DFT results

Within r2SCAN, Al₄ZnAu₃Y₂ [P4̄m2] (remark: metallic, and in good metals electrons carry most of the heat) is found to have a bulk over shear modulus of 2.62, a longitudinal sound speed of 4.45 km/s, a transverse sound speed of 2.24 km/s, a mean sound speed of 2.51 km/s, a Debye temperature of 279 K and a minimum lattice thermal conductivity of 0.69 W/(m K).
Within r2SCAN, Hf2NbFe [P4/mmm] is found to have a colour CIELAB (L*) of 79, a colour CIELAB (a*) of 2, a colour CIELAB (b*) of 7 and a colour CIELAB (C*) of 7.